Rh2TiAl [I4/mmm], (001) surface, ending in half a plane of TiAl over 2 Rh by r²SCAN → surface energy 2.63 J/m²
thulium cobalt boride TmCo₄B [P6/mmm, No. 191], (10-11) face, terminated by half a plane of Tm, with Co beneath by r²SCAN → surface energy 2.31 J/m²
Cl₂Nd₂O₇Ta₂ [C2/m, No. 12], (100) face, terminated by Cl (out of OCl), with Nd, O (out of OCl) and O beneath by r²SCAN → surface energy 0.76 J/m²
strontium gold phosphide SrAu₂P₄ [Fddd, No. 70], (013) face, P-terminated, with P and SrAu₂ beneath by r²SCAN → surface energy 0.59 J/m²
columbite-type MgO₆V₂ [Pbcn, No. 60], (010) face, terminated by 2 O, with 2 O, 2 O and MgV₂ beneath by r²SCAN → surface energy 0.66 J/m²
lanthanum vanadium oxide La₃VO₆ [Cmc2₁, No. 36], (100) face, terminated by half a plane of O, with La, half a plane of O and LaVO₂ beneath by r2SCAN+U → surface energy 1.05 J/m²
titanium sulfide TiS₂ [R-3m, No. 166], (0001) face, S-terminated, with Ti beneath by r2SCAN+rVV10 → surface energy 0.11 J/m²
titanium indium nitride Ti₆In₂N [P4/mmm, No. 123], (101) face, terminated by half a plane of Ti, with TiIn beneath by r²SCAN → surface energy 2.06 J/m²
InSb₂Te₄ [R-3m, No. 166], (10-17) face, Te-terminated, with SbTe beneath by r2SCAN+rVV10 → surface energy 0.35 J/m²
CdBe4Te5 [I-4m2], (1110) surface, ending in Te over CdBe4Te3 by r2SCAN+rVV10 → surface energy 0.49 J/m²
yttrium copper oxide YCu₂O₄ [I4₁/a, No. 88], (110) face, terminated by half a plane of Y, with O beneath by r²SCAN → surface energy 1.64 J/m²
Au₂BaGeTe₄ [I222, No. 23], (001) face, AuTe₂-terminated, with BaGe beneath by r2SCAN+rVV10 → surface energy 0.37 J/m²